Crystal & Symmetry & Functional & Electron band mass [m0] \\
\hline
Cs1 Rb1 Sc2 Se4 & P$\bar{6}$m2 & DFT (PBEsol) & 0.57 \\